Computed values

We ran DFT-PBE on Au3AgIn (P3m1) (+1% biaxial strain in the (0001) plane) and found that its DOS near EF (about ±0.2 eV) is 0.314 states/eV per atom.

When SnSi4C3Ge2 (R3m) (under 3 GPa) is calculated with GFN1-xTB (tight binding), the DOS near EF (about ±0.2 eV) is 0.130 states/eV per atom.

We ran rSCAN on PdAuSn8 (C222) ((010) biaxial strain, ε∥ = +1.6%, ε⊥ = 0) and found that its DOS near EF (about ±0.2 eV) is 0.375 states/eV per atom and its mean in-plane stress σ∥ (positive = tensile) is 2.004 GPa.

We ran DFT-PBE on LiCu2P2 (I4/mmm) (-1.2% uniaxial strain along [001]) and found that its DOS near EF (about ±0.2 eV) is 0.202 states/eV per atom and its strain energy is 1.221 meV per atom.

When TaMo2WAs6 (Cm) (+3% axial strain along [010] at fixed cross-section) is calculated with DFT-PBEsol, the DOS near EF (about ±0.2 eV) is 0.431 states/eV per atom, the strain energy is 8.645 meV per atom and the σ (uniaxial, tension positive) is 5.557 GPa.

When ZrTiNb2N4 (C2/m) (ε_[100] = +1%, uniaxial) is calculated with DFT-PBEsol, the DOS near EF (about ±0.2 eV) is 0.355 states/eV per atom.

When AgAuO (P4/mmm) (under 2.5 GPa) is calculated with PBE+D3(BJ), the DOS near EF (about ±0.2 eV) is 0.232 states/eV per atom and the mean Fermi velocity ⟨vF⟩ is 7.754 10⁵ m/s.

When Pt2GeSi (Pmn21) (+0.5% biaxial strain in the (010) plane) is calculated with vdW-DF, the DOS near EF (about ±0.2 eV) is 0.234 states/eV per atom.

When CuSbTe2 (R3m) is calculated with DFT-PBE, the DOS near EF (about ±0.2 eV) is 0.368 states/eV per atom and the mean Fermi velocity ⟨vF⟩ is 3.568 10⁵ m/s.

When FeCoB2 (P2_1/m) is calculated with DFT-PBE, the DOS near EF (about ±0.2 eV) is 0.646 states/eV per atom, the spin polarization around the Fermi energy is -69.18 % and the largest on-site spin moment is 0.984 μB.

We ran PBE+D3(BJ) on GeSe2 (P-3m1) (constrained to the TiSe2 lattice) and found that its DOS near EF (about ±0.2 eV) is 0.316 states/eV per atom, its isotropically averaged Drude plasma energy is 3.139 eV, its intraband plasma frequency ωp (E ∥ ab) is 3.471 eV, its unscreened plasma frequency along c is 2.340 eV, its product of resistivity and electron mean free path, averaged over directions is 26.18 10⁻¹⁶ Ω m² and its ρλ perpendicular to the c-axis is 21.55 10⁻¹⁶ Ω m².

When SnSi7 (P3m1) is calculated with rev-vdW-DF2, the DOS near EF (about ±0.2 eV) is 0.095 states/eV per atom.

When PbSrFeBiO6 (F-43m) (under 4 GPa) is calculated with DFT-PBEsol, the DOS near EF (about ±0.2 eV) is 0.237 states/eV per atom, the spin polarization around the Fermi energy is -82.25 % and the largest on-site spin moment is 2.207 μB.

When a nanosheet of W2ReS5Se is calculated with DFT (LDA), the DOS near EF (about ±0.2 eV) is 0.533 states/eV per atom, the spin polarization around the Fermi energy is 12.38 % and the largest on-site spin moment is 0.266 μB.

When CoCu (P-6m2) (-2.4% biaxial strain in the (11-20) plane) is calculated with PW91, the DOS near EF (about ±0.2 eV) is 1.023 states/eV per atom, the mean Fermi velocity ⟨vF⟩ is 3.127 10⁵ m/s, the spin polarization around the Fermi energy is -66.62 % and the largest on-site spin moment is 1.617 μB.

When RuRh (R-3m) (biaxially strained by -1.5% in the (11-20) plane) is calculated with DFT (r2SCAN) (remark: doubtful: the average over energy may be far from the value at the Fermi level itself, and can even change the other way), the DOS near EF (about ±0.2 eV) is 0.971 states/eV per atom.